DFT results

When yttrium scandate (space group Imma) (pressurized to 5 GPa) is calculated with GGA-PBEsol, the computed band gap is 3.68 eV. In experiments on YScO3 (amorphous), the band gap is 6.0 eV (film).
We ran GGA-PBEsol on Ni3PtAl8 (space group Pm-3m) and found that its computed band gap is 0.00 eV.
When ordered In0.125Ga0.375Al0.5As (space group R3m) is calculated with MVS, the computed band gap is 1.85 eV.
We ran LAK on B20 rhodium silicide and found that its computed band gap is 0.00 eV.
We ran LDA on Be3MgC8 (space group Immm) and found that its computed band gap is 1.90 eV.
When Pt2Mo-type Ni2V is calculated with HSE06, the computed band gap is 0.00 eV.
When VCsOBrCl3 (space group P1) (-2% (100) biaxial strain) is calculated with r²SCAN+D3(BJ), the computed band gap is 1.11 eV.
We ran HSE06+D3 on MgCaAsCl (space group R-3m) (pressurized to 6 GPa) and found that its computed band gap is 2.64 eV.